Simulation summary

Q: What does DFT (r2SCAN) give for TaN in P6̄m2 (structure type WC, compressive load ∥ [21̄1̄0], other σij = 0)?
A: The separation of the tantalum–nitrogen neighbours most extended by the load at 0% applied compressive strain is 2.226 Å, the separation of the tantalum–nitrogen neighbours most extended by the load at 0.8% applied compressive strain is 2.229 Å, the separation of the tantalum–nitrogen neighbours most extended by the load at 2% applied compressive strain is 2.233 Å, the separation of the tantalum–nitrogen neighbours most extended by the load at 4% applied compressive strain is 2.240 Å, the separation of the tantalum–nitrogen neighbours most extended by the load at 6% applied compressive strain is 2.246 Å and the separation of the tantalum–nitrogen neighbours most extended by the load at 8% applied compressive strain is 2.252 Å.